Simulation summary

RbScC2S2O4 in P-1 | mBEEF (remark: doubtful: it includes the strain energy of another functional's geometry) | energy of mixing from RbScC2O6 and RbScC2S6 in the R-3 structure: 22.04 meV/atom